Simulation summary

Formula  Symmetry  Case  Functional  Result
Nb2TiSb  P42/mmc  -  DFT-HSE06  density of states within about 0.4 eV of the Fermi level 0.810 states/eV per atom
Al3V5  C2/m  point defect Mo_V (next to 4 Al and 8 V), sublattice concentration 1/20  DFT-r2SCAN  density of states within about 0.4 eV of the Fermi level 0.777 states/eV per atom
Ag2Mo5  I4/mmm  point defect Zn_Ag, 25% Zn doping  WC  density of states within about 0.4 eV of the Fermi level 0.809 states/eV per atom
Mo4Ti3HfC8  P-1  point defect Si_C (site 2 of 3), sublattice concentration 1/24  DFT-r2SCAN  density of states within about 0.4 eV of the Fermi level 0.299 states/eV per atom
Au4In5Sn3  I-42m  -  DFT-HSE06  density of states within about 0.4 eV of the Fermi level 0.292 states/eV per atom
Ta9As2Te16  P1  mid pair  rMS-RPBEl  density of states within about 0.4 eV of the Fermi level 0.369 states/eV per atom
Nb2Pd  P4/nmm  -  rev-vdW-DF2  density of states within about 0.4 eV of the Fermi level 0.836 states/eV per atom
ZnRh9Mg2  P4/mmm  point defect Cu_Rh (site 1 of 4), sublattice concentration 1/36  r2SCAN+D3(BJ)  density of states within about 0.4 eV of the Fermi level 1.007 states/eV per atom
InPd4Ca2Sb3  P-4m2  point defect In_Pd^{0} (site 3 of 3), supercell of 30 atoms  BEEF-vdW  density of states within about 0.4 eV of the Fermi level 0.458 states/eV per atom
Mn4WTi  F-43m  -  mBEEF  density of states within about 0.4 eV of the Fermi level 1.261 states/eV per atom
WTlOBr4  P-1  S substituting for O, 1 in 4  rMS-RPBEl  density of states within about 0.4 eV of the Fermi level 0.476 states/eV per atom
Mn4CrW  F-43m  point defect Cr_W^{0}, supercell of 24 atoms  TM  density of states within about 0.4 eV of the Fermi level 1.395 states/eV per atom
LaInAl  Pnma  Tl substituting for In, 12.5% Tl  vdW-DF-cx  density of states within about 0.4 eV of the Fermi level 0.690 states/eV per atom
NiPtV6  Pm-3  point defect Co_Ni, sublattice concentration 1/4  DFT-r2SCAN  density of states within about 0.4 eV of the Fermi level 1.170 states/eV per atom
MnRhP  Pnma  -  DFT-PBEsol  density of states within about 0.4 eV of the Fermi level 0.413 states/eV per atom; spin polarisation near the Fermi level -20.15 %; shear modulus (Hill average) 81.75 GPa; Young's modulus (Hill average) 216.8 GPa; largest spin moment on one atom 3.012 μB; Poisson's ratio (Hill average) 0.326
Pt4Co  I4/mmm  -  DFT-PBEsol  density of states within about 0.4 eV of the Fermi level 1.264 states/eV per atom; spin polarisation near the Fermi level -16.01 %; largest spin moment on one atom 1.969 μB